Calculated properties

formula	symmetry	system	method	remark	result
Hg1 Na1	-	film, in (001) orientation,, about 8 Å thick, with Pb for the outermost Hg	WC	-	density of states within about 0.2 eV of the Fermi energy 0.395 states/eV per atom
AlB2-type HfB2	P6/mmm	(11-20) surface, 7.8 Å film	vdW-DF	-	density of states within about 0.2 eV of the Fermi energy 0.451 states/eV per atom
monoclinic Fe2 Ni3 (100)	#12	7.1 Å film	DFT-PBEsol	-	density of states within about 0.2 eV of the Fermi energy 1.064 states/eV per atom; spin polarisation in the vicinity of the Fermi level -66.80 %; largest local magnetic moment (spin contribution) 2.894 μB
Ag1 Au5	-	film, in (100) orientation,, about 14 Å thick ({111} on the underlying cubic axes), with Pd for the outermost Au	DFT-PBEsol	doubtful	density of states within about 0.2 eV of the Fermi energy 0.527 states/eV per atom